Computed values

With DFT-LDA, we obtain for Al2SeS (P2/m) a calculated band gap of 1.48 eV.
With r2SCAN+rVV10, we obtain for triclinic Ge$_{2}$SSe$_{3}$ (P$\bar{1}$, triclinic) a density of 5.054 g/cm³, a mean distance to the nearest neighbour of 2.483 Å, a lattice constant a of 6.576 Å, a lattice constant b of 7.093 Å, a lattice constant c of 7.093 Å and a mean distance from the Ge site to its 6 nearest neighbours of 2.517 Å.